Calculated properties

## amorphous InGaZnO4 of low density (5.24 g/cm³), O atom (bonded to 2 In, 1 Ga and 1 Zn; 3.89 Å from the defect) at interstitial H (charge -1; as H on metal; nearest metals Ga at 1.6 Å, In at 2.0 Å, Ga at 2.9 Å, Ga at 3.1 Å and Ga at 3.1 Å)
r2SCAN results
remark: such values missed their lab check; a learned potential made the glass; usually not the lowest form at this charge
oxygen-17 quadrupolar coupling C_Q: -1.70 MHz
η (EFG): 0.28